Calculated properties

amorphous InGaZnO4, O atom (bonded to 1 In and 2 Zn; 3.19 Å from the defect) at an O vacancy (charge +2; the missing O was bonded to 2 In and 2 Zn; nearest metals Zn at 2.2 Å, In at 2.4 Å, In at 2.4 Å, Ga at 3.0 Å and Zn at 3.5 Å) by r²SCAN (remark: not checked against measurements; a learned potential made the glass; includes a lasting rearrangement of the glass; without the cell's charged background, about 0.2 eV higher per unit of positive charge; with the core hole its sign may differ) => initial-state O 1s binding energy relative to the average for oxygen in the defect-free film -0.32 eV, ΔE_B(O 1s, initial state) with respect to the same site in the defect-free cell 0.38 eV